| Crystal | Case | Functional | Density of states within about 0.4 eV of the Fermi level [states/eV per atom] |
|---|---|---|---|
| WC-type tantalum(III) nitride | oxygen dopant on a nitrogen site, 25% O | DFT-PBE | 0.334 |